According to r²SCAN molecular dynamics, the recoil ejection of Cl from the surface of H-terminated Si(100)-(2×1) (initially one H per dimer atom) with 5.1 H atoms per nm² replaced by Cl (kick along the outward normal to the Cl atom, which has 1 Cl-Si bond to the surface and is outermost, 1.18 nm² cell at 0 K, one trajectory after a recoil of 5.07 eV) has a magnetisation integrated within the Cl's atomic spheres at t = 10.16 fs of 0.00 Bohr magnetons, a magnetisation integrated within the Cl's atomic spheres at t = 22.5 fs of 0.00 Bohr magnetons, a magnetisation integrated within the Cl's atomic spheres at t = 37.9 fs of 0.00 Bohr magnetons, a magnetisation integrated within the Cl's atomic spheres at t = 55.5 fs of 0.37 Bohr magnetons and a magnetisation integrated within the Cl's atomic spheres at t = 81.9 fs of 0.49 Bohr magnetons.
According to r2SCAN meta-GGA, Tl substituting for Au at the Σ7 (321)[-111] symmetric tilt grain boundary in fcc Au (one Tl atom per 0.32 nm² of boundary, pulled along its normal at 0 K with the lateral lattice held, 44-site bicrystal 5.1 Å across at its narrowest with boundaries 12 Å apart, strain counted from the clean bicrystal's length, tension positive) (remark: not fully relaxed; a rearranged structure's, as it has already given way in part) has a tensile stress at 15% strain of 4.4 GPa.
According to transition-state theory on optB88-vdW//r²SCAN+rVV10, the reaction Ru(tmm)(CO)3 → C7H5O3Ru* + H* (by C-H scission; Ru(tmm)(CO)3 = tricarbonyl(trimethylenemethane)ruthenium) at a full inhibitor layer of ethanol (bound by EtOH → C2H5O* + ½ H2; 5.7 per nm²) on bare Ru(0001) (1.57 nm² cell, gas at 10 Pa) (remark: not checked against measurements; an unconfirmed saddle; assumes that the H is carried off; the inhibitors move aside, over an unknown barrier; with estimated vibrations) has a log10 of the net rate per site in s⁻¹ at 150 °C, ignoring competing reactions of -10.4, a log10 of the net rate per site in s⁻¹ at 250 °C, ignoring competing reactions of -8.6 and a log10 of the net rate per site in s⁻¹ at 350 °C, ignoring competing reactions of -7.4.
According to ωB97M-V/SMD//B3LYP-D4, the aqueous cleavage of the Si-O bond of Si(OSiH3)2F-OSiH3 (a cluster model of SiO2) by water (helped by H2PO4⁻) (3 further explicit waters, etchant at 1 mol/L, associative path) (remark: this method missed its lab check) has a Gibbs free energy barrier at 25 °C (largest rise from the reactants or any preceding minimum) of 52.3 kJ/mol, a log10 of the per-bond transition state theory rate in s⁻¹ at 25 °C in 1 M etchant of 3.6 and a log10 of the dilute-limit bimolecular TST rate constant per bond in M⁻¹ s⁻¹ at 25 °C of 3.6.
At the r²SCAN-D4//ωB97X-D3(BJ) level, the separation of gas-phase Si(NH3) into neutral Si and NH3 fragments (remark: not checked against measurements) shows a bond dissociation energy (BDE) at 0 K of 1.09 eV.
At the ωB97M(2)//PBE0-D3(BJ) level, the gas-phase reaction BMe2Et → BMeEt + Me (remark: not checked against measurements) shows a bond strength as the dissociation enthalpy at T = 298 K of 437.3 kJ/mol.
At the r2SCAN meta-GGA level, O-doped GaN (P63mc, 2.08% of N sites substituted, 9.2×10²⁰ cm⁻³) (periodic array of neutral dopants, at the undoped r2SCAN lattice, site symmetry 3m) (remark: not checked against measurements) shows a mean radius R1 of the first coordination shell of O of 2.023 Å, a shortest O nearest-neighbor distance of 2.021 Å, a maximum nearest-neighbour distance of O of 2.030 Å, a magnitude of the O off-centring from the lattice site of 0.00 Å and a ⟨dNN⟩ of the replaced atom in the pure host of 1.948 Å.
According to r2SCAN meta-GGA, interstitial O (O_i) diffusion in CoSi (space group P2_13) (at the highest saddle for diffusion in three dimensions, O next to 2 Si and 1 Co) has an energy ħω of the lower of the two O modes transverse to the diffusion path (frozen lattice) of 59 meV and an upper local-mode energy ħω_⊥ of oxygen transverse to the path (frozen host) of 96 meV.